Ta₃AsP₂ (Cm) / PBEsol / Ta–neighbour distance averaged over the 6 closest atoms 2.547 angstrom
IrAsI (P3m1), freestanding sheet, layer count 2 / PBE+D3(BJ) / ⟨dNN⟩ 2.562 angstrom / average interlayer spacing 5.438 angstrom
GaAlNAs (Pmm2), Si atom occupying a Ga lattice site (Si_Ga), 25% Si substitution / MS2 / D(E) averaged from about 0.4 eV below to about 0.4 eV above EF 0.130 states/eV per atom
rucklidgeite (PbBi₂Te₄), neutral Pb-on-Te antisite (Pb_Te) (3-fold site), 28-site supercell, all Δμ = 0 relative to the elemental phases / PET-OMAD-S (machine-learned potential) (remark: doubtful: it includes the strain energy of another functional's geometry) / E_f 1.02 eV